| Formula | Case | Method | Remark | Result |
|---|---|---|---|---|
| monoclinic O₂Zr | F_O-Fᵢ, charge -1, spin 1/2, on the O site with 3 Zr at a mean 2.09 Å, about C1 symmetry, nucleus: Zr with 6 O at 2.03 to 2.30 Å and 1 F at 2.34 Å, 3.42 Å from the atom with the most spin | r²SCAN on HSE06 geometries | not checked against measurements | quadrupole coupling eQVzz/h of ⁹¹Zr -42.0 MHz |
| hydroxylated monoclinic HfO2(-111), with 2.3 terminal OH and 2.3 bridging OH per nm² | surface Hf atom (bonded to 6 O, and to O of the adsorbate; 1.5 Å below the adsorbate-free surface's top heavy atom) beside the adsorbed product of the step O-MoCl4* + H2O → O-MoCl3(OH)* + HCl (earlier: MoCl5 binds at O-H and loses Cl as HCl), coverage 0.76 per nm² | PBEsol ΔSCF on r²SCAN+rVV10 geometries | its lab check passed, but had no case like this; the product may have lower forms; less sure for a transition metal in a compound | core-level Hf 4f7/2 binding-energy shift (relative to the substrate's own line) 0.28 eV |
| SiGe (space group F-43m) doped with Cd to 1.5×10²¹ cm⁻³ (6.25% substitution of Ge) | ordered alloy, periodic array of neutral dopants, at the undoped r2SCAN lattice, no spin-orbit coupling | LAK on r²SCAN geometries | not checked against measurements | shift on doping of the lowest level into which the valence band edge splits -0.726 eV; spectral weight of the lowest level into which the valence band edge splits 26 %; shift on doping of the second-lowest level into which the valence band edge splits 0.540 eV; spectral weight of the second-lowest level into which the valence band edge splits 71 % |
| hydroxylated α-Al₂O₃(0001) slab bearing 15.3 bridging OH per square nanometer of surface | band of the symmetric Si-C stretch of CH3 bonded to Si (one mode per cell) at the reacting site before the step O-SiMe3* + AlMe3 → O-AlMe2* + SiMe4 (earlier: SiMe3(NMe2) binds at O-H and loses NMe2 as HNMe2), 1.4 nm² cell | r²SCAN+rVV10 | such values missed their lab check in r2SCAN+rVV10 | harmonic wavenumber 639 cm-1 |
| a-Ta₂O₅ with OH coverage of 4.7 nm⁻² | Ti atom (in C4H13N2OTi; bonded to O and 2 N, and to 2 O of the surface) of the adsorbed product of the step O-Ti(NMe2)3* + H2O → O-Ti(NMe2)2(OH)* + HNMe2 (earlier: Ti(NMe2)4 binds at O-H and loses NMe2 as HNMe2), coverage 0.79 per nm² | PBEsol ΔSCF on r²SCAN+rVV10 geometries | its lab check passed, but had no case like this; one small patch, and a learned potential made the glass; the surface is metastable, as it has a lower form; its calibration, in a metal, may not carry over; the product may have lower forms; less sure for a transition metal in a compound | core-level Ti 2p3/2 binding energy (from the vacuum level of the adsorbate-free surface, calibrated to one measured line) 461.26 eV |
| individual Al atom on the (0001) surface of Mg | - | PBEsol | the same calculation in r2SCAN+rVV10 missed its lab check on barriers | hopping diffusion barrier in the easiest direction 0.016 eV; barrier for exchange with a surface atom 0.493 eV |
| cubic diamond (C) | point defect Pd_C, charge 0, spin 1, about C3v symmetry, nucleus: C with 4 C at 1.48 to 1.56 Å, 2.59 Å from the atom with the most spin, mean of 6 alike | r²SCAN on HSE06 geometries | in a test radical the isotropic part was over 25% off the all-electron value | isotropic ¹³C hyperfine coupling a -5.33 MHz; axial ¹³C hyperfine coupling b (A∥ = a + 2b) 0.66 MHz |
| H₃PO₄/H₃O⁺ pathway for Si–O cleavage of the SiO_xN_y model cluster Si(NH₂)(OH)₂-OSiH₃ in water | 3 further explicit waters, etchant at 1 mol/L, its parts already together, associative path | LC-ωPBE-D3(BJ)/SMD//B3LYP-D4 | this method missed its lab check | Gibbs energy of the reactant complex relative to the separated reactants (25 °C) -11.0 kJ/mol; Gibbs energy of the first transition state relative to the separated reactants (Si-O forms, 25 °C) 18.3 kJ/mol; Gibbs energy of the first intermediate relative to the separated reactants (adduct, 25 °C) -5.0 kJ/mol; Gibbs energy of the second transition state relative to the separated reactants (Si-O forms, 25 °C) 33.3 kJ/mol; Gibbs energy of the second intermediate relative to the separated reactants (adduct, 25 °C) -7.7 kJ/mol; Gibbs energy of the third transition state relative to the separated reactants (H transfer, 25 °C) -7.8 kJ/mol |